Formula; System; Theory; Remark; Result
Al₂O₃ (amorphous, 7.2 surface OH per nm²); C atom (bonded to 2 H, N and C) of intact adsorbed (3-aminopropyl)triethoxysilane, θ = 0.45 nm⁻²; PBEsol ΔSCF on r2SCAN+rVV10 geometries; "its lab check passed, but had no case like this; one small patch, and a learned potential made the glass; the surface is metastable, as it has a lower form"; C 1s core ionization energy (relative to the vacuum level of the surface with no adsorbate, calibrated using one experimental peak) 291.20 eV
A-type La₂O₃; lanthanum-site scandium (Sc_La), net charge 0 e; r2SCAN; -; "⟨q_Bader⟩ over 4 O atoms at 2.0 Å from the defect centre -1.37 e; ⟨q_Bader⟩ over 3 O atoms at 3.2 Å from the defect centre -1.43 e; ⟨q_Bader⟩ over 3 La atoms at 3.5 Å from the defect centre 2.09 e; ⟨q_Bader⟩ over 5 La atoms at 3.9 Å from the defect centre 2.10 e"
silicon (100) surface in the 2×1 reconstruction with one hydrogen atom at each end of every dimer; etch step (*Si)2(*SiH)SiH → the surface without it + SiH2(g) (SiH2 leaving, with its neighbour's H), A_cell = 1.18 nm²; r2SCAN+rVV10; "its k-points omit Γ, so the gap may be too wide; the saddle covers only part of the step"; calculated electronic band gap of the thin slab in the transition structure, with surface states included 0.98 eV
In-Ga-O in the amorphous phase (In:Ga at. ratio 3:1); "O atom (bonded to 3 In; to 3 In and 1 Ga without the defect; 2.35 Å from the defect) at an O vacancy (charge +2; the missing O was bonded to 4 In; nearest metals In at 2.1 Å, In at 2.2 Å, In at 2.4 Å, In at 2.6 Å and In at 3.5 Å)"; r2SCAN; "not checked against measurements; a learned potential made the glass; the structure isn't a minimum in HSE06; without the cell's charged background, about 0.2 eV higher per unit of positive charge; with the core hole its sign may differ"; "initial-state O 1s core-level shift (CLS) from the mean O binding energy in the defect-free film 0.19 eV; defect-induced initial-state shift in the O 1s binding energy of the same atom -0.14 eV"